First-principles data

formula  symmetry  system  method  remark  result
wurtzite GaN  P63mc  Ga vacancy paired with a Si atom occupying a Ga lattice site, total spin moment of 2 μB in the 0 charge state and 1 μB in the -1 charge state  HISS  the spin is unsure; from an extrapolated curve; such barriers missed their lab check, and real ones can be far lower  E_b,n (classical, CC diagram, q = 0 before capture) 0.63 eV; hole capture barrier E_b (classical, CCD, initial charge state q = -1) 0.60 eV
m-HfO2  -  interstitial O paired with a H interstitial, N↑ − N↓ equivalent to 1 μB at q = +2 and 0 μB at q = +1, higher-lying local minimum at q = +2  DFT-HSE06  the pair isn't bound at some charges; the carrier moves to other atoms on the way, and a lower barrier may exist; one charge is only metastable; the host also self-traps holes; such barriers missed their lab check, and real ones can be far lower  hole capture barrier E_b (classical, CCD, initial charge state q = +1) 0.21 eV
zinc-blende GaAs  F-43m  B on Ga's site next to a vacancy of As, net spin 0 μB at charge +1 and 1 μB at charge 0, in a metastable form at charge 0  DD-r²SCAN  from an extrapolated curve; such barriers missed their lab check, and real ones can be far lower  hole capture barrier E_b (classical, CCD, initial charge state q = 0) 0.60 eV
rhombohedral LaAlO3  -  Fe atom occupying an Al lattice site, total spin moment of 3 μB in the +2 charge state and 2 μB in the +1 charge state  DFT-HSE06  the spin is unsure; such barriers missed their lab check, and real ones can be far lower  hole capture barrier E_b (classical, CCD, initial charge state q = +1) 0.01 eV; hole capture barrier from Marcus theory (initial charge state +1) 0.01 eV
ordered Hf0.5Zr0.5O2  Pc  Rh atom occupying a Hf lattice site, N↑ − N↓ equivalent to 0 μB at q = -3 and 1 μB at q = -4, higher-lying local minimum at q = -3  HISS  it has rearranged away from the named sites; a lower electronic state was found; one charge is never the lowest (negative U); such barriers missed their lab check, and real ones can be far lower  E_b,n (classical, CC diagram, q = -3 before capture) 0.07 eV; Marcus-theory energy barrier to electron capture, initial charge -3 0.06 eV
wurtzite AlN  -  Al vacancy paired with a S atom occupying a N lattice site, total spin moment of 1 μB in the -1 charge state and 0 μB in the -2 charge state  HISS  such barriers missed their lab check, and real ones can be far lower  E_b,n (classical, CC diagram, q = -1 before capture) 2.11 eV; Marcus-theory energy barrier to electron capture, initial charge -1 2.10 eV; hole capture barrier from Marcus theory (initial charge state -2) 1.26 eV
α-Al2O3  R-3c  interstitial Al, N↑ − N↓ equivalent to 1 μB at q = 0 and 0 μB at q = -1, higher-lying local minimum at q = 0  DFT-HSE06  such barriers missed their lab check, and real ones can be far lower  E_b,n (classical, CC diagram, q = 0 before capture) 0.03 eV; Marcus-theory energy barrier to electron capture, initial charge 0 0.02 eV
cubic In2O3  -  F interstitial, total spin moment of 2 μB in the +1 charge state and 1 μB in the 0 charge state  DFT-HSE06  the same atoms are lower as another defect; from an extrapolated curve; such barriers missed their lab check, and real ones can be far lower  E_b,n (classical, CC diagram, q = +1 before capture) 0.36 eV; Marcus-theory energy barrier to electron capture, initial charge +1 0.75 eV
magnesium oxide MgO  Fm-3m  Cu atom occupying a Mg lattice site, total spin moment of 1 μB in the 0 charge state and 0 μB in the -1 charge state  HISS  such barriers missed their lab check, and real ones can be far lower  E_b,n (classical, CC diagram, q = 0 before capture) 0.61 eV; Marcus-theory energy barrier to electron capture, initial charge 0 0.61 eV; hole capture barrier from Marcus theory (initial charge state -1) 1.36 eV
calcium fluoride CaF2  Fm-3m  interstitial F, total spin moment of 1 μB in the 0 charge state and 0 μB in the -1 charge state  HISS  the carrier changes its orbital on the way; such barriers missed their lab check, and real ones can be far lower  E_b,n (classical, CC diagram, q = 0 before capture) 1.81 eV; hole capture barrier from Marcus theory (initial charge state -1) 0.00 eV
4H-SiC  P63mc  Si vacancy paired with an Al atom occupying a Si lattice site, Si(h) and Si(k) sites, total magnetization 2 μ_B (q = -1) and 3 μ_B (q = -2)  HISS  the same atoms are lower as another defect; the spin is unsure; may be a broken-symmetry spin state; the pair isn't bound at some charges; such barriers missed their lab check, and real ones can be far lower  E_b,n (classical, CC diagram, q = -1 before capture) 1.64 eV; Marcus-theory energy barrier to electron capture, initial charge -1 1.48 eV
anatase (TiO2)  -  N atom occupying an O lattice site, N↑ − N↓ equivalent to 0 μB at q = +1 and 1 μB at q = 0, higher-lying local minimum at q = +1  DFT-r2SCAN  one charge is never the lowest (negative U); a lower electronic state was found; the host also self-traps holes; such barriers missed their lab check, and real ones can be far lower  hole capture barrier E_b (classical, CCD, initial charge state q = 0) 0.14 eV; hole capture barrier from Marcus theory (initial charge state 0) 0.14 eV
wurtzite ZnO  -  Sb atom occupying a Zn lattice site, N↑ − N↓ equivalent to 0 μB at q = +3 and 1 μB at q = +2, higher-lying local minimum at q = +3  DFT-HSE06  one charge is never the lowest (negative U); such barriers missed their lab check, and real ones can be far lower  hole capture barrier E_b (classical, CCD, initial charge state q = +2) 0.02 eV
C  Fd-3m  As on C's site next to interstitial H, net spin 0 μB at charge +2 and 1 μB at charge +1  DFT-r2SCAN  the pair isn't bound at some charges; from an extrapolated curve; such barriers missed their lab check, and real ones can be far lower  E_b,n (classical, CC diagram, q = +2 before capture) 0.70 eV
alpha-quartz SiO2  -  interstitial O paired with a P atom occupying a Si lattice site, N↑ − N↓ equivalent to 0 μB at q = +1 and 1 μB at q = 0, higher-lying local minimum at q = 0  DFT-r2SCAN  one vibration describes it poorly; from an extrapolated curve; such barriers missed their lab check, and real ones can be far lower  E_b,n (classical, CC diagram, q = +1 before capture) 0.00 eV; Marcus-theory energy barrier to electron capture, initial charge +1 0.09 eV; hole capture barrier from Marcus theory (initial charge state 0) 0.26 eV
monoclinic ZrO2  P21/c  Tc atom occupying a Zr lattice site, total spin moment of 0 μB in the +3 charge state and 1 μB in the +2 charge state  DFT-HSE06  the host also self-traps holes; such barriers missed their lab check, and real ones can be far lower  hole capture barrier E_b (classical, CCD, initial charge state q = +2) 0.01 eV; hole capture barrier from Marcus theory (initial charge state +2) 0.01 eV
cubic Y2O3  -  N atom occupying an O lattice site, total spin moment of 1 μB in the 0 charge state and 0 μB in the -1 charge state  DFT-HSE06  the host also self-traps holes; such barriers missed their lab check, and real ones can be far lower  hole capture barrier E_b (classical, CCD, initial charge state q = -1) 0.50 eV; hole capture barrier from Marcus theory (initial charge state -1) 0.42 eV
diamond-cubic Ge  Fd-3m  substitutional Pd, total spin moment of 1 μB in the -1 charge state and 0 μB in the -2 charge state  DD-r²SCAN  the spin is unsure; the carrier changes its orbital on the way; such barriers missed their lab check, and real ones can be far lower  E_b,n (classical, CC diagram, q = -1 before capture) 0.00 eV; Marcus-theory energy barrier to electron capture, initial charge -1 0.00 eV; hole capture barrier from Marcus theory (initial charge state -2) 0.88 eV
beta-Si3N4  -  C atom occupying a N lattice site paired with a B atom occupying a Si lattice site, 3-coordinate N site, mean N–Si bond length 1.73 Å, spin-only moments 1 μB (charge +1) and 0 μB (charge 0)  HISS  the carrier changes its orbital on the way; from an extrapolated curve; such barriers missed their lab check, and real ones can be far lower  hole capture barrier E_b (classical, CCD, initial charge state q = 0) 0.05 eV
sinoite (Si2N2O)  -  vanadium atom occupying a Si lattice site, total spin moment of 2 μB in the -1 charge state and 3 μB in the -2 charge state  HISS  such barriers missed their lab check, and real ones can be far lower  E_b,n (classical, CC diagram, q = -1 before capture) 0.03 eV; Marcus-theory energy barrier to electron capture, initial charge -1 0.03 eV
tetragonal SrTiO3  I4/mcm  Cu atom occupying a Ti lattice site, total spin moment of 2 μB in the -1 charge state and 1 μB in the -2 charge state  DD-r²SCAN  depends on the cell's size; may include a distortion of the host itself; from an extrapolated curve; such barriers missed their lab check, and real ones can be far lower  E_b,n (classical, CC diagram, q = -1 before capture) 0.30 eV
β-Ga2O3  C2/m  H interstitial paired with a C atom occupying an O lattice site, 3-coordinate O site, mean O–Ga bond length 1.91 Å, spin-only moments 0 μB (charge +1) and 1 μB (charge 0), charge +1 in a higher-lying local minimum  HISS  a lower electronic state was found; one charge is never the lowest (negative U); one vibration describes it poorly; from an extrapolated curve; such barriers missed their lab check, and real ones can be far lower  E_b,n (classical, CC diagram, q = +1 before capture) 1.15 eV; Marcus-theory energy barrier to electron capture, initial charge +1 0.16 eV
3C-GaP  -  Pt atom occupying a Ga lattice site, total spin moment of 1 μB in the 0 charge state and 0 μB in the -1 charge state  DD-r²SCAN  the spin is unsure; a lower electronic state was found; from an extrapolated curve; such barriers missed their lab check, and real ones can be far lower  hole capture barrier E_b (classical, CCD, initial charge state q = -1) 0.70 eV
zinc-blende BAs  -  H interstitial, total spin moment of 0 μB in the +1 charge state and 1 μB in the 0 charge state  HISS  from an extrapolated curve; such barriers missed their lab check, and real ones can be far lower  E_b,n (classical, CC diagram, q = +1 before capture) 0.63 eV